Calculated properties

## Li₃Ga(BO₃)₂ [P1̄], free holes
HSE06 + spin-orbit coupling results
remark: The holes are so heavy that they may hop rather than move in bands, which the calculation assumes
absolute Seebeck coefficient S(T = 300 K) at doping level N = 1e+18 cm⁻³: 737 μV K⁻¹
absolute Seebeck coefficient S(T = 300 K) at doping level N = 1e+19 cm⁻³: 538 μV K⁻¹
absolute Seebeck coefficient S(T = 300 K) at doping level N = 1e+20 cm⁻³: 340 μV K⁻¹
absolute Seebeck coefficient S(T = 300 K) at doping level N = 1e+21 cm⁻³: 144 μV K⁻¹

## Ba₂Ca(BO₃)₂ [C2/m]
r2SCAN meta-GGA results
lattice vibrational free energy at 50 K: 82 meV atom⁻¹
lattice vibrational free energy at 100 K: 80 meV atom⁻¹
lattice vibrational free energy at 200 K: 69 meV atom⁻¹
lattice vibrational free energy at 298 K: 51 meV atom⁻¹
lattice vibrational free energy at 600 K: -38 meV atom⁻¹
lattice vibrational free energy at 1000 K: -207 meV atom⁻¹